| formula | symmetry | system | theory | q<sub>Bader</sub>(Pd) at the transition state [e] | m_Pd at the TS [μ_B] | V<sub>rel</sub> (saddle point) [Å3] | nearest palladium-aluminum distance at the transition state [Å] | nearest palladium-osmium distance at the transition state [Å] |
|---|---|---|---|---|---|---|---|---|
| Al1 Os1 | Pm-3m | vacancy-mediated migration of Pd, on Os's site, paired with a vacancy of Os | r²SCAN | -1.43 | 0 | 3.0 | 2.61 | 2.93 |